Computed values

## AlN4Sc3 [Cmmm, #65], Ge_N (next to 1 Al and 5 Sc), 1 out of 16
GGA-PBEsol results
ΔE_sub: 7.44 eV

## SrNi2Ge2 [I4/mmm], (101) surface, 11.5 Å film
GGA-PBEsol results
average nearest-neighbor distance ⟨d_NN⟩: 2.447 angstrom
slab thickness between the outermost nuclei: 10.49 angstrom
min. internuclear distance: 2.247 angstrom

## MgCdPCl [I212121], Ge substituting for P, 1 in 8
PBE0@PBE results
remark: doubtful
calculated width of the largest electronic gap close to E_F: 1.909 eV

## MoS6W2, neutral V_S (next to 2 Mo and 1 W) in a sheet, pure-element reservoirs, 27-atom supercell
revPBE results
remark: doubtful: it includes the strain energy of another functional's geometry
defect formation energy: 2.53 eV

## PbSSnTe [R3m, #160]
PET-OMat-S (machine-learned potential) results
elastic constant C44: 11.65 GPa
ν_H: 0.336
v_L (polycrystal): 2.747 km s⁻¹
aggregate shear-wave velocity V_S: 1.364 km s⁻¹
θ_D from elastic constants: 146.7 K

## Ge2NiRu (100) surface [Pmn2_1, #31], 6.3 Å thick layer
GGA-PBE results
E_surf: 1.55 J m-2

## Mg3ZnO4 [P4/mmm], Cu substituting for Zn, 1 in 4
MACE-MPA-0+D3(BJ) (machine-learned potential) results
ΔE_sub: 1.84 eV

## Ge3SSb2Se2Te3 [Cm, #8]
r²SCAN results
average distance from Se to its 2 nearest neighbors: 2.634 angstrom
average distance from S to its 2 nearest neighbors: 2.695 angstrom

## TlSe (thallium monoselenide) [I4/mcm, #140]
DFT-LDA results
lattice constant a: 7.829 angstrom
unit cell dimension c: 6.888 angstrom
measured: a = 8.024 Å (B37)

## GeO4Si (100) surface [P-42_1m, #113], 6.5 Å thick layer
MACE-MPA-0 (machine-learned potential) results
E_surf: 0.96 J m-2

## CaMgF4 [P4/mmm], Na substituting for Ca, 1 in 4
PET-OMat-S (machine-learned potential) results
ΔE_sub: 6.38 eV

## CuPt-ordered GaInP2
PET-MAD-S 1.6 (machine-learned potential) results
formation enthalpy: -0.41 eV atom⁻¹

## NbNiSi [P42/mmc]
AM05 results
DOS within ~0.2 eV of E_F: 1.040 states/eV per atom

## AlIn2Se3, 2D sheet
GGA-PBEsol results
electron affinity χ: 4.03 eV

## H2MnO2 [C2/m], Cu substituting for Mn, 1 in 6
rev-vdW-DF2 results
lattice constant a: 5.675 angstrom
lattice parameter b: 3.308 angstrom
unit cell dimension c: 4.611 angstrom
average bond length at the dopant site (6 nearest neighbors): 2.202 angstrom
volume change per atom: -1.447 %

## O6Sr2TiZr [I4/m, #87], neutral V_Zr, 40 atoms per supercell
GGA-PBEsol results
total spin moment per cell: 4 μ_B
largest atomic spin magnetic moment: 0.361 μ_B

## AlMn2Nb [Fm-3m, #225], neutral V_Nb, pure-element reservoirs, 32-atom supercell
GGA-PBEsol results
remark: doubtful: it includes the strain energy of another functional's geometry
defect formation energy: 3.45 eV

## AsPTa2 (100) surface [Imm2, #44], 6.8 Å thick layer
GGA-PBE results
E_surf: 2.34 J m-2

## SeSr2Te [P4/mmm, #123]
WC results
mean atomic volume: 33.1 Å³ per atom

## CaIn2P2 (11-20) surface [P6_3/mmc, #194], 8.0 Å thick layer
GGA-PBEsol results
average nearest-neighbor distance ⟨d_NN⟩: 2.566 angstrom
slab thickness between the outermost nuclei: 6.209 angstrom
min. internuclear distance: 2.452 angstrom

## AlAs3Ga5Sb3 [R3, #146]
GGA-PBE results
DOS within ~0.4 eV of E_F: 0.036 states/eV per atom

## GeN8Si5 [R-3m, #166], neutral V_Si (6-fold site), 28 atoms per supercell
HSE03 results
calculated width of the largest electronic gap close to E_F: 0.335 eV
calculated highest occupied to lowest unoccupied eigenvalue gap: 0.000 eV
total spin moment per cell: 4 μ_B
largest atomic spin magnetic moment: 0.486 μ_B

## rhombohedral indium monoselenide
SevenNet-0+D3(BJ) (machine-learned potential) results
mean atomic volume: 29.8 Å³ per atom

## quartz (silica) [P3_121, #152], (0001)-oriented surface, 9.1 Å thick layer
DFT-LDA results
ionization energy: 8.62 eV
measured: SiO2 (amorphous): ionisation energy = 9.4 eV